At the r²SCAN molecular dynamics level, the recoil ejection of SiCl from the surface of pristine Si(100) in the p(2×2) buckled-dimer reconstruction after an uptake of 0.8 HCl nm⁻² (kick along the outward normal to the group SiCl as a whole, which has 3 Si-Si bonds to the surface and whose Si lies 1.94 Å below the highest atom, 1.18 nm² cell at 0 K) (remark: this method missed its lab check on differences between elements' cohesive energies; the threshold for a recoil of one of its atoms alone could be quite different) shows a threshold recoil energy Eth of 8.94 eV and a threshold recoil energy / frozen-atom removal energy of 1.41.